DFT results

reaction cymene* → cyclo[C(C(CH3)2)CHCHC(CH3)CHCH]* + H* on Ru(10-11), cymene: p-cymene
functional: r2SCAN+rVV10//rev-vdW-DF2
remark: the same calculation in rev-vdW-DF2 missed its lab check
E$_a$ from the adsorbed reactant: 0.07 eV
energy of the activated complex relative to the reactant in the gas phase: -3.39 eV